Computed values

| Crystal | Space group | System | Method | Remark | Result |
|---|---|---|---|---|---|
| monoclinic HfO<sub>2</sub> | P2<sub>1</sub>/c | silver substitutional on hafnium (Ag<sub>Hf</sub>), spin magnetic moments of 0 and 1 μB in charge states -1 and -2, respectively | DD-r2SCAN | the host also self-traps holes; such barriers missed their lab check, and real ones can be far lower | classical barrier to hole trapping by the defect in charge state -2, from configuration-coordinate curves 0.43 eV; Marcus activation energy for hole capture by the defect in charge state -2 0.27 eV |
| GaN | - | nitrogen vacancy (V<sub>N</sub>), spin magnetic moments of 0 and 1 μB in charge states +3 and +2, respectively | HISS | one charge is never the lowest (negative U); from an extrapolated curve; such barriers missed their lab check, and real ones can be far lower | classical thermal barrier for electron capture from the 1D configuration-coordinate model, starting charge state +3 1.24 eV |